Q: What does r2SCAN meta-GGA give for a Ga atom (bonded to 4 O; 3.84 Å from the defect) at interstitial H (charge -1; as H on metal; nearest metals Zn at 1.6 Å, In at 1.9 Å, Zn at 2.5 Å, Ga at 3.5 Å and Ga at 3.5 Å) in amorphous InGaZnO4 (remark: such values missed their lab check; a learned potential made the glass; usually not the lowest form at this charge)?
A: The ⁷¹Ga quadrupole coupling constant (C_Q) is -18.6 MHz and the EFG asymmetry parameter η is 0.79.

Q: What does RPBE + harmonic transition-state theory on rescaled r2SCAN geometries and vibrations give for an additional O atom in a-Ta39Al14N47 (averaged over structural models, excluding tunneling) (remark: not checked against measurements; a most stable site has a host atom moved to another place, and a lower one may have been missed; a lower path may have been missed; an unconverged hop may be higher; the glass itself settled at a site, which makes this unsure; for H in metallic glasses such barriers are mostly above the measured ones; a learned potential made the glass; may be off by several orders of magnitude)?
A: The log10 of the diffusion coefficient in m²/s at 25 °C is -47.6, the log10 of the diffusion coefficient in m²/s at 100 °C is -39.3 and the log10 of the diffusion coefficient in m²/s at 400 °C is -24.7.

Q: What does GGA-PBEsol give for a single Pt adatom at an A step (with a square microfacet) of Pd(111) (remark: the adatom is metastable, as it's lower once it enters or rearranges the surface)?
A: The energy change on moving from the terrace to the foot of the step is -1.133 eV.

Q: What does PBE0-D3(BJ)/SMD//B3LYP-D4 give for the aqueous cleavage of the Si-O bond of Si(OH)3-OAl(OH)3⁻ (a cluster model of a silicate of Al) by acid hydrolysis with H3O⁺ (3 extra explicit H2O, [etchant] = 1 M, associative pathway) (remark: this method missed its lab check; the change with temperature is unreliable; the metal has fewer neighbors than in many solids, so may react far more easily than its film; the metal may hold too few waters; forms with a further bridge, which can be much lower, were left out)?
A: The lg(k/s⁻¹) per bond from Eyring theory at 80 °C and c(etchant) = 1 mol/L is 0.0.

Task: estimate the GGA-PBEsol result for randomly distributed Rh_Cu substitutional defects in CuAl2 (I4/mcm, #140) (11.9 defects per 100 lattice sites, i.e. 36% of the Cu sublattice).
Answer: root-mean-square displacement of atoms from their ideal lattice positions 0.09 Å and largest eigenvalue of the strain tensor relative to the volume-matched perfect crystal, in any cell, accurate to within 2 points 2.0 %

Q: What does HSE06 hybrid DFT give for the La_Zr–Y_Zr pair in m-ZrO2 (charge -1, spin 1/2, about C1 symmetry, nucleus: O with 1 Zr at 2.08 Å, 1 O at 2.14 Å, 1 Y at 2.17 Å and 1 La at 2.31 Å, with the most spin) (remark: this charge is never the stable one)?
A: The isotropic part of the ¹⁷O hyperfine tensor is -54.5 MHz, the anisotropic ¹⁷O hyperfine coupling constant b (A∥ = a + 2b) is -87.9 MHz, the ¹⁷O nuclear quadrupole coupling e²Qq/h is -9.56 MHz, the EFG asymmetry parameter η is 0.20, the spin density integrated over the atom's Voronoi cell is 0.539 electrons and the s-projected spin magnetization within the atom's PAW sphere is 0.010 electrons.

Q: What does HSE06 hybrid DFT give for B on Al's site next to Zr on Al's site in wurtzite AlN (P63mc) (charge -1, spin 1, about Cs symmetry, nucleus: N with 3 Al at 1.83 to 1.85 Å and 1 Zr at 2.40 Å, 2.4 Å from the atom with the most spin) (remark: sensitive to the k-mesh)?
A: The integrated p spin density inside the atomic PAW sphere is 0.016 electrons.

Q: What does r2SCAN+rVV10 give for a 3-atom Mg cluster on monolayer 1T-PtSe2 (lowest form found, unreacted with the surface) (remark: this method missed its lab check; rests on an intact structure that is metastable against reacting with the surface)?
A: The average adatom–adatom binding energy per atom of the cluster, isolated-adatom reference (positive = attractive) is 0.10 eV, the E_(N−1) + E_1 − E_N (adsorbed clusters and isolated adatom) is 0.30 eV, the excess energy per atom relative to the bulk metal is 0.73 eV and the binding energy per atom relative to free atoms (positive = bound) is 1.09 eV.

Task: estimate the LAK on r2SCAN geometries result for a Zn atom (bonded to 5 O; 2.65 Å from the defect) at an O vacancy with one H 2.2 Å away (charge -1; as H on metal; the missing O was bonded to 1 Ga and 3 Zn; the metals nearest to the vacant site are Ga at 1.5 Å, Zn at 1.7 Å, Zn at 1.8 Å, Zn at 2.0 Å and Ga at 3.3 Å) in amorphous Ga-Zn oxide (Ga:Zn = 1:1) (remark: such values missed their lab check; a learned potential made the glass; metals trap two of the electrons).
Answer: ⁶⁷Zn quadrupolar coupling constant C_Q 15.2 MHz

Task: estimate the HSE06 hybrid DFT result for the S_Si–S_Si pair in Si (M_tot = 0 μ_B at q = +2, M_tot = 1 μ_B at q = +1) (remark: such energies were too low in their lab check).
Answer: vertical photoluminescence energy for electron capture at charge +2 0.33 eV, vertical excitation energy from the defect level to the CBM, initial charge state +1 0.37 eV, vertical optical emission energy, defect to valence band, charge +1 before capture 0.77 eV and E_opt (vertical), hole photoionization to the valence band from charge +2 0.81 eV

Task: estimate the HSE06 on r2SCAN geometries result for a Zn atom (neighbours O at 1.94, 1.96, 2.01 and 2.10 Å; nearest metal Zn at 2.90 Å; 2.44 Å from the defect) at interstitial H (charge +1; as a hydroxyl; nearest metals Zn at 2.4 Å, Zn at 2.4 Å, In at 2.5 Å, In at 2.6 Å and In at 2.7 Å) in amorphous In-Ga-Zn oxide (In:Ga:Zn = 2:1:3) (remark: such values missed their lab check; a learned potential made the glass).
Answer: ⁶⁷Zn quadrupolar coupling constant C_Q 30.4 MHz and EFG asymmetry parameter η 0.59

Task: estimate the ωB97X-D3(BJ) result for gaseous Ru(OH)F4I (remark: spin-contaminated).
Answer: μ_tot 3.21 D

Q: What does r2SCAN on HSE06 geometries give for Al on Ge's site next to Ga on Ge's site in rutile GeO2 (P42/mnm) (charge 0, spin 1, about Cs symmetry, nucleus: O with 2 Ge at 1.97 to 2.01 Å and 1 Ga at 2.06 Å, 3.0 Å from the atom with the most spin)?
A: The ¹⁷O nuclear quadrupole coupling e²Qq/h is -4.95 MHz and the spin density integrated over the atom's Voronoi cell is 0.544 electrons.

Q: What does r2SCAN+rVV10 give for the reaction B-N-H* + SiH2Cl2 → B-N-SiH2Cl* + HCl (next cycle's ligand exchange; following N-H* + BCl3 → N-BCl2* + HCl and then N-BCl2* + NH3 → N-BCl(NH2)* + HCl and then N-BCl(NH2)* + NH3 → N-B(NH2)2* + HCl; the grafted B is bonded to one NH of the surface) on β-Si3N4(0001) with 6.0 NH2 and 6.0 NH per nm² (1.50 nm² cell) (remark: not checked against measurements)?
A: The pre-reaction adsorption energy (negative = energetically favorable) is -0.67 eV, the energy of the separated products relative to the separated reactants is 0.24 eV, the energy of reaction ΔE_r at the most favourable site studied (reactants and products both separated) is 0.13 eV, the E(adsorbed products before desorption) − E(separated reactants) is -0.96 eV and the desorption energy E_des of the gaseous product is 1.20 eV.

Task: estimate the HSE06 hybrid DFT result for the Mg_Al–Zn_Al pair in alpha-Al2O3 (charge -1, spin 1/2, about C1 symmetry, nucleus: O with 3 Al at 1.82 to 1.96 Å and 1 Mg at 2.09 Å, 2.73 Å from the atom with the most spin) (remark: HSE06, which gave the structure, may spread the hole too far; the sign means little, as η is near 1).
Answer: ¹⁷O nuclear quadrupole coupling e²Qq/h -1.75 MHz and EFG asymmetry parameter η 0.90

Q: What does rev-vdW-DF2 give for a 5-atom In cluster on monolayer 1T-SnS2 (lowest form found, unreacted with the surface) (remark: the same calculation in r2SCAN+rVV10 missed its lab check)?
A: The average adatom–adatom binding energy per atom of the cluster, isolated-adatom reference (positive = attractive) is -0.23 eV and the binding energy per atom relative to free atoms (positive = bound) is 2.32 eV.

Q: What does rev-vdW-DF2 give for the band of the symmetric N-C stretch of CH3 bonded to N (2 modes per cell) at the reacting site after the step O-SiMe3* + ZrCp(NMe2)3 → O-Zr(C5H5)(NMe2)2* + SiMe3(NMe2) (earlier: SiMe3(NMe2) binds at O-H and loses NMe2 as HNMe2) on α-cristobalite SiO2(101) surface with 4.9 single silanol groups per nm² (computational cell 1.6 nm² in area) (remark: the product may have lower forms)?
A: The ⟨d⟩ of the stretching bonds is 1.461 Å.

Q: What does r2SCAN+rVV10//rev-vdW-DF2 give for the reaction chd* → cyclo[CH2CHCHCHCHCH]* + H* on Rh(111) precovered with 1.9 (MeCp) per nm² (1.57 nm² cell, chd: 1,3-cyclohexadiene) (remark: the same calculation in rev-vdW-DF2 missed its lab check on clean surfaces' barriers; any barrier to entering the layer is left out; the saddle is mainly another motion than the bond's breaking; the slab's lower magnetic state isn't used)?
A: The transition-state energy relative to the gas-phase reactant is -2.15 eV.

Task: estimate the HSE06 hybrid DFT result for Ga on Hf's site near the interface of amorphous HfO2 on amorphous In3GaZn2O8 (0.1 Å into the amorphous In3GaZn2O8 from interface 1, at a site bonded to 6 O) (remark: one site in one model).
Answer: integrated spin density in charge state +1 0.00 Bohr magnetons, shortest bond length of the Ga atom, to O, charge state +1 1.885 Å and q_IAO(Ga), charge state +1 1.03 e

Task: estimate the HISS result for the H_i–O_i pair in bixbyite In2O3 (Ia-3, #206) (M_tot = 1 μ_B at q = 0, M_tot = 0 μ_B at q = -1) (remark: one charge is never the lowest (negative U); the host also self-traps holes; such barriers missed their lab check, and real ones can be far lower).
Answer: Marcus-theory energy barrier to hole capture, initial charge -1 0.06 eV

Q: What does HSE06 hybrid DFT give for the H_i–H_i pair in BN (F-43m, #216) (charge +1, spin 1/2, about C3v symmetry, nucleus: N with 1 H at 0.98 Å and 3 B at 1.54 Å, 3.71 Å from the atom with the most spin) (remark: this charge is never the stable one)?
A: The smallest-magnitude principal value of the ¹⁴N hyperfine tensor is 4.32 MHz, the ¹⁴N principal hyperfine coupling constant (middle by magnitude) is 4.32 MHz, the A(¹⁴N) principal value (largest in magnitude) is 8.41 MHz and the core polarisation term of the ¹⁴N isotropic HFCC is -1.18 MHz.

Task: estimate the r2SCAN on r2SCAN+rVV10 geometries result for the adsorbed product of the step H2S → SH* + H* (H2S dissociates at a bond to H) on bare, unpassivated (100) TiN (at a coverage of 0.86/nm²) (remark: the product may have lower forms).
Answer: surface work function in the presence of the adsorbate 3.77 eV

Task: estimate the r2SCAN+rVV10//rev-vdW-DF2 result for dissociation of adsorbed PF into F and P on the mixed Ni/Si-terminated (010) surface of NiSi (cell setting with b < a < c) (remark: not checked against measurements).
Answer: energy change of the surface reaction, each species adsorbed on its own -1.51 eV

Q: What does harmonic transition-state theory on r2SCAN+rVV10//rev-vdW-DF2 give for the reaction Ru(cymene)(tmm)* → Ru(cyclo[C(CH(CH3)2)CHCHC(CH2)CHCH])(tmm)* + H* on Ru(0001) precovered with 10.1 H per nm² (1.59 nm² cell, cymene: p-cymene, tmm: trimethylenemethane) (remark: the same calculation in rev-vdW-DF2 missed its lab check on clean surfaces' barriers; the search may have missed a lower arrangement of the layer; may be too fast, as any rise to the separated fragments isn't counted)?
A: The log10(k_1/s⁻¹), forward step, T = 200 °C is 10.6, the log10(k_1/s⁻¹), forward step, T = 300 °C is 11.0 and the log10(k_1/s⁻¹), forward step, T = 400 °C is 11.4.